Within r2SCAN+rVV10, a surface Ga atom (bonded to 3 As, and to N of the adsorbate; 0.5 Å below the adsorbate-free surface's top heavy atom) beside intact adsorbed pyridine on clean (110)-oriented In₀.₅Ga₀.₅As surface (adsorption density 0.69 nm⁻²) (remark: the alloy is an ordered stand-in) is found to have a shortest Ga–As bond length of 2.46 angstrom, a distance from Ga to its farthest bonded As neighbor of 2.48 angstrom and a length of the Ga-N bond to the adsorbed species of 2.10 angstrom.